wurtzite AlN in P63mc, Mn on Al's site, charge 0, spin 2, about C3v symmetry
functional: r2SCAN on HSE06 geometries
N↑ − N↓ summed over all Al atoms: 0.12 electrons
N↑ − N↓ summed over all Mn atoms: 3.66 electrons
N↑ − N↓ summed over all N atoms: 0.22 electrons

alpha-aluminium oxide, carbon-on-aluminum substitution neighboring a magnesium-on-aluminum substitution, +2 charge state, S = 1, near-C1 symmetry
functional: PBEsol on HSE06 geometries
N↑ − N↓ summed over all Al atoms: -0.01 electrons
N↑ − N↓ summed over all C atoms: 0.00 electrons
N↑ − N↓ summed over all Mg atoms: 0.00 electrons
N↑ − N↓ summed over all O atoms: 2.01 electrons